Calculated properties

Compound & Space group & System & Method & Remark & Result & experimental value \\
\hline
SrBi$_2$O$_3$(TeO$_3$) & R3, rhombohedral & - & DFT-r2SCAN & - & root-mean-square displacement of Sr along one axis at 0 K 0.043 Å; root-mean-square displacement of Bi along one axis at 0 K 0.033 Å; root-mean-square displacement of Te along one axis at 0 K 0.037 Å; root-mean-square displacement of O along one axis at 0 K 0.069 Å & - \\
WMoSe3S & P-6m2 & holes & HSE06 + SOC & - & max. power factor/τ (Seebeck magnitude ≥ 100 μV/K, T = 300 K) 2.2 ×10¹⁰ W/(m K² s); max. power factor/τ (Seebeck magnitude ≥ 100 μV/K, T = 600 K) 8.2 ×10¹⁰ W/(m K² s); max. power factor/τ (Seebeck magnitude ≥ 100 μV/K, T = 900 K) 22 ×10¹⁰ W/(m K² s) & - \\
BaSr$_2$CoO$_5$ & I4/mcm, tetragonal & - & r2SCAN + SOC & - & magnetocrystalline anisotropy energy per unit volume 0.40 MJ/m³; magnetic anisotropy ΔE 0.35 meV per magnetic atom & - \\
LaIrSn$_3$ & I4mm, tetragonal & 193Ir Mössbauer effect & DFT-r2SCAN & - & QS(Ir) -1.33 mm/s; V$_{zz}$(Ir) -8.59 ×10²¹ V/m²; (V$_{xx}$ − V$_{yy}$)/V$_{zz}$ at the Ir site 0.00 & - \\
EuGdAuTe$_3$ & P2$_1$/m, monoclinic & - & r2SCAN+rVV10 & - & V$_{zz}$(Au) 9.24 ×10²¹ V/m²; (V$_{xx}$ − V$_{yy}$)/V$_{zz}$ at the Au site 0.56; abs(C$_Q$) for Au 122 MHz; highest nuclear quadrupole resonance frequency of gold 64.2 MHz & - \\
monoclinic BaCO$_3$ & P2$_1$/m, monoclinic & T = 300 K & DFT-r2SCAN & - & phonon thermal conductivity in the a direction inside one 100 nm grain 2.0 W/m·K; intragranular κ$_{lat}$ along the b axis (grain size 100 nm) 2.2 W/m·K; κ$_L$ along c in a single 100 nm grain 1.8 W/m·K & - \\
CaIr$_2$Al$_2$ & P4/mbm, tetragonal & - & DFT-r2SCAN & - & abs(C$_Q$) for Ir 533 MHz; highest nuclear quadrupole resonance frequency of iridium 306 MHz & - \\
K$_3$BP$_2$ & C2/c, monoclinic & - & r2SCAN + SOC & - & undoped electrical conductivity over relaxation time along the best-conducting direction at 900 K 6.4e-05 ×10¹⁸ per Ω m s; undoped conductivity-to-relaxation-time ratio in the second most conductive principal direction at 900 K 3e-05 ×10¹⁸ per Ω m s; smallest principal value of intrinsic σ/τ at 900 K 1.5e-05 ×10¹⁸ per Ω m s & - \\
Cr$_2$Te$_3$ & P-31c, trigonal & - & r2SCAN + SOC & - & magnetocrystalline anisotropy energy per unit volume 1.20 MJ/m³; magnetic anisotropy ΔE 0.48 meV per magnetic atom; anisotropy field B$_a$ 5.5 T; magnetic hardness parameter κ 2.24; theoretical limit of the magnetic energy product (BH)_max 60 kJ/m³ & - \\
C$_5$H$_5$AuClOP & Fdd2, orthorhombic & 197Au Mössbauer effect & r2SCAN+rVV10 & - & QS(Au) -5.37 mm/s; V$_{zz}$(Au) -50.5 ×10²¹ V/m²; (V$_{xx}$ − V$_{yy}$)/V$_{zz}$ at the Au site 0.10 & - \\
monoclinic NiP$_2$ & - & using the r²SCAN-relaxed structure & G₀W₀@PBE & - & calculated minimum direct band gap 0.63 eV & optical gap = 0.73 eV (298 K) \\
BaZrGe2O7 & C2 & - & DFT-r2SCAN & - & root-mean-square displacement of Ba along one axis at 0 K 0.037 Å; root-mean-square displacement of Zr along one axis at 0 K 0.033 Å; root-mean-square displacement of Ge along one axis at 0 K 0.035 Å; root-mean-square displacement of O along one axis at 0 K 0.059 Å & - \\
Cd$_2$SeTe(110) covered by TaN & - & - & r2SCAN with HSE06 band edges & this method failed a lab check: a barrier's change between two contacts on one III–V crystal; this method failed a lab check: a barrier's change between two nitrides or other such compounds on Si or Ge & electron barrier height -0.03 eV; hole barrier height 1.13 eV & - \\
Co3InSnS2 & R-3m & - & GW (G₀W₀@HSE06) & - & calculated bandgap energy 0.6 eV & - \\
GaV4N2S & P-6m2 & - & r2SCAN + SOC & - & magnetocrystalline anisotropy energy per unit volume -0.016 MJ/m³; magnetic anisotropy ΔE -0.0023 meV per magnetic atom & - \\
Zr2TiAl3 & P63/mmc & - & DFT-r2SCAN & - & Curie point 92 K; MFA critical temperature T$_c$ 103 K; paramagnetic Curie temperature θ$_p$ 103 K; magnon energy bandwidth 102 meV; spin-wave stiffness 600 meV Å²; exchange stiffness 1.8 pJ/m & - \\